Calculated properties

| Formula | Symmetry | Functional | Result |
|---|---|---|---|
| TiRh | P4/mmm | DFT (r2SCAN) | electrons per atom (filled shells, Ti 3d) 2.7; band centre from the Fermi level (filled shells, Ti 3d) -2.58 eV; electrons per atom (filled shells, Rh 4d) 8.3; band centre from the Fermi level (filled shells, Rh 4d) -3.45 eV |
| MnIn2VCl6 | P-1 | r2SCAN+U | electrons per atom (filled shells, Mn 3d) 5.2; band centre from the valence band top (filled shells, Mn 3d) -4.21 eV; electrons per atom (filled shells, In 5s) 2.0; band centre from the valence band top (filled shells, In 5s) -2.59 eV; electrons per atom (filled shells, In 5p) 0.7; electrons per atom (filled shells, V 3d) 3.6 |
| K3CmV2O8 | P21/m | DFT (r2SCAN) | electrons per atom (filled shells, V 3d) 3.0; band centre from the valence band top (filled shells, V 3d) -3.41 eV; electrons per atom (filled shells, O 2p) 4.9; band centre from the valence band top (filled shells, O 2p) -2.36 eV |
| CrPd12Au3 | P4/mmm | DFT (r2SCAN) | electrons per atom (filled shells, Cr 3d) 4.8; band centre from the Fermi level (filled shells, Cr 3d) -1.82 eV; electrons per atom (filled shells, Pd 4d) 9.3; band centre from the Fermi level (filled shells, Pd 4d) -2.39 eV; electrons per atom (filled shells, Au 5d) 9.7; band centre from the Fermi level (filled shells, Au 5d) -3.96 eV |
| AcCoH6 | R-3m | DFT (r2SCAN) | electrons per atom (filled shells, H 1s) 1.1; band centre from the valence band top (filled shells, H 1s) -2.72 eV |
| Tl4Ce3MnSe8 | R-3m | r2SCAN+rVV10 | electrons per atom (filled shells, Tl 6s) 1.9; band centre from the Fermi level (filled shells, Tl 6s) -4.74 eV; electrons per atom (filled shells, Tl 6p) 0.9; electrons per atom (filled shells, Ce 5d) 1.9; electrons per atom (filled shells, Ce 4f) 1.2; band centre from the Fermi level (filled shells, Ce 4f) -0.46 eV |
| RbAs2F7 | P1 | DFT (r2SCAN) | electrons per atom (filled shells, Rb 4p) 6.0; band centre from the valence band top (filled shells, Rb 4p) -7.95 eV; electrons per atom (filled shells, As 4s) 1.5; band centre from the valence band top (filled shells, As 4s) -6.29 eV; electrons per atom (filled shells, As 4p) 1.3; band centre from the valence band top (filled shells, As 4p) -3.92 eV |
| Ag13(AsO4)3I4 | P2_1/m | DFT (r2SCAN) | electrons per atom (filled shells, O 2p) 5.0; band centre from the valence band top (filled shells, O 2p) -3.61 eV; electrons per atom (filled shells, I 5p) 5.3; band centre from the valence band top (filled shells, I 5p) -2.86 eV |
| In2AlCrO6 | R3 | r2SCAN+U | electrons per atom (filled shells, Cr 3d) 4.1; band centre from the valence band top (filled shells, Cr 3d) -2.13 eV; electrons per atom (filled shells, O 2p) 5.0; band centre from the valence band top (filled shells, O 2p) -3.18 eV |
| Tl2Cu2USe4 | C2/m | r2SCAN+rVV10 | electrons per atom (filled shells, U 5f) 3.0; band centre from the valence band top (filled shells, U 5f) -0.92 eV; electrons per atom (filled shells, Se 4p) 4.5; band centre from the valence band top (filled shells, Se 4p) -3.42 eV |
| C4H8AgNO3S2 | P21/c | r2SCAN+rVV10 | electrons per atom (filled shells, N 2p) 1.8; band centre from the valence band top (filled shells, N 2p) -8.64 eV; electrons per atom (filled shells, H 1s) 0.7; band centre from the valence band top (filled shells, H 1s) -6.23 eV; electrons per atom (filled shells, S 3p) 3.9; band centre from the valence band top (filled shells, S 3p) -3.90 eV |
| Ho6WO12 | R-3 | DFT (r2SCAN) | electrons per atom (filled shells, Ho 5d) 1.2; band centre from the valence band top (filled shells, Ho 5d) -2.34 eV; electrons per atom (filled shells, W 5d) 3.0; band centre from the valence band top (filled shells, W 5d) -4.46 eV; electrons per atom (filled shells, O 2p) 4.9; band centre from the valence band top (filled shells, O 2p) -1.88 eV |